DFT results

MoZn3 in Pmm2; PET-OMAD-S (machine-learned potential); formation energy from the elements: 0.12 eV per atom
Cs2Pt3Se4 in Fmmm; DFT-PBEsol; formation energy from the elements: -0.70 eV per atom
Ga3B2P5 in R3m; DFT-r2SCAN; formation energy from the elements: -0.27 eV per atom
B4 Ba2 Co1 Ir2 Rh1 in C222; DFT-HSE06; formation energy from the elements: -0.49 eV per atom
In$_{2}$SiGeO$_{7}$ in P2$_{1}$; optB88-vdW (remark: doubtful: it includes the strain energy of another functional's geometry); formation energy from the elements: -2.13 eV per atom
BaLiCuSi in R3m; DFT-HSE06 (remark: doubtful: it includes the strain energy of another functional's geometry); formation energy from the elements: -0.31 eV per atom
Rb2TeF4Br2 in I4/mmm; SevenNet-0 (machine-learned potential); formation energy from the elements: -2.02 eV per atom
SrAgZn$_{2}$Al in Imm2; MACE-MPA-0 (machine-learned potential); formation energy from the elements: -0.24 eV per atom
MnHfN$_{2}$ in P3m1; SevenNet-0 (machine-learned potential); formation energy from the elements: -1.02 eV per atom
SrCa$_{2}$Cu in P4mm; r2SCAN+SOC; formation energy from the elements: 0.03 eV per atom
W$_{4}$CuGa in I422; r2SCAN-L; formation energy from the elements: 0.28 eV per atom
FeB$_{2}$ in Pmmn; DFT (LDA); formation energy from the elements: -0.40 eV per atom
C$_{2}$HgN$_{2}$Te$_{2}$ in P2$_{1}$/c; PET-MAD-S 1.6+D3(BJ) (machine-learned potential) (remark: doubtful: it relaxed to a cell whose proportions differ from the given one's by over 8%); formation energy from the elements: 0.42 eV per atom
YRhAgZn in F$\bar{4}$3m; OFR2; formation energy from the elements: -0.35 eV per atom
Sb$_{3}$GaS$_{4}$Te$_{2}$ in Cm; DFT-PBEsol; formation energy from the elements: -0.11 eV per atom
Ca4N2HI in R-3m; optB88-vdW; formation energy from the elements: -1.27 eV per atom